DFT results

Y-Ni-Zn compound YNi2Zn3 [P6/mmm, No. 191] by OFR2 => density of states within about 0.4 eV of the Fermi energy 0.595 states/eV per atom
Ru-Pt-Al compound RuPtAl2 [P4/mmm, No. 123], neutral Al monovacancy, 32 atoms per supercell by DFT-HSE06 => density of states within about 0.4 eV of the Fermi energy 0.139 states/eV per atom
L10 IrTa(110) slab, thickness t = 4.0 Å by r2SCAN+SOC => density of states within about 0.2 eV of the Fermi energy 1.077 states/eV per atom
Al3GaP2As2 [Cmm2, No. 35], Sn substituting for Ga, 1/4 substitution by PET-OMat-S (machine-learned potential) => ΔE_sub 1.0 eV
ZrV4Mo [F-43m] by DFT-HSE06 => density of states within about 0.4 eV of the Fermi energy 1.013 states/eV per atom
barium gold phosphide (BaAu2P4) [Fddd, No. 70], Sn substituting for P, 1/16 substitution by DFT-r2SCAN => computed largest energy gap near the Fermi level 0.224 eV, computed energy gap between occupied and unoccupied states 0.000 eV
niobium sulfide (NbS2) [R3m, No. 160], 2D sheet, 1-layer-thick film by HISS => E_vac − EF 5.5 eV
Ag5Cu3 [I4mm], (100) surface, 5.9 Å film by DFT-PBEsol => surface energy γ 1.3 J/m2
TiBaAsPO8 [P3, No. 143] by DFT-PBEsol => enthalpy of formation -2.5 eV atom⁻¹
CsEuS2 [R-3m], (11-20) surface, 4.1 Å film by DFT-PBEsol => surface energy γ 0.5 J/m2
Ti4Nb3 [I4/mmm], (001) surface, 11.1 Å film by HSEsol => E_vac − EF 3.8 eV
tantalum tungsten molybdenum silicide (Ta2W2MoSi10) [Fmm2, No. 42], Sn substituting for Ta (site 1 of 2), 1/6 substitution by r2SCAN+SOC => density of states within about 0.4 eV of the Fermi energy 0.172 states/eV per atom
MoRh2Al [P4/mmm], (110) surface, 6.0 Å film by DFT-r2SCAN => surface energy γ 2.6 J/m2
NbTa11Se48I4 [P2, No. 3] by DFT-PBEsol (remark: doubtful: the cells may differ in a second way, such as a distortion that only some of them made, so their differences needn't come from the stated change) => energy of mixing ΔE_mix (reference states: Nb3Se12I and Ta3Se12I, both in space group P4/mnc) -1.52 meV per atom
sodium gallium bromide (NaGaBr4) [Pnma, No. 62], S substituting for Br (site 1 of 3), 1/16 substitution by DFT-PBEsol => total magnetic moment per cell 1 μ_B, maximum local spin moment 0.562 μ_B
Ti-Mo-Fe compound Ti2MoFe [P4/mmm, No. 123] by DFT-PBEsol => lowest Γ-point phonon frequency excluding acoustic modes (imaginary reported as negative) 161.4 1/cm
Sc4PSe2S [P2/m] by TASK => density of states within about 0.4 eV of the Fermi energy 0.429 states/eV per atom
Ir4As4TeSe3 [R3, No. 146] by DFT-PBEsol => absorption edge at α = 10 μm⁻¹ 1.859 eV, reflectance at 589 nm 50.33 %, index of refraction n for 589 nm light 5.677, imaginary refractive index (589 nm) 1.066, index of refraction n for 193 nm light 1.783, imaginary refractive index (193 nm) 2.622
Mg2GeSi2O8 [C2/m, No. 12] by DFT-PBEsol (remark: doubtful) => direction-averaged hole mass mh (harmonic mean) 5.902 m0
Hf-Ag-Zn compound HfAgZn [I4mm, No. 107] by PET-OMAD-S (machine-learned potential) => bulk elastic modulus 112 GPa
CsPrCdSe3 [Cmcm] by DFT-PBEsol => net magnetic moment μ 0.3 μB per atom
Co-Pd-Ni compound CoPd4Ni3 [P3m1, No. 156], (11-20) face, thickness t = 5.3 Å by DFT-PBEsol => surface energy γ 2.1 J/m2
Fe6Co4PdNi [P4mm] by DFT-HSE06 (remark: doubtful: the cell isn't fully relaxed) => density of states within about 0.4 eV of the Fermi energy 0.271 states/eV per atom, spin polarisation near the Fermi level -14.00 %, maximum local spin moment 3.537 μ_B
sodium lithium chromium oxide (NaLi2CrO4) [I-42m, No. 121], Sr substituting for Na, 1/4 substitution by AM05 => computed largest energy gap near the Fermi level 2.498 eV, computed energy gap between occupied and unoccupied states 0.000 eV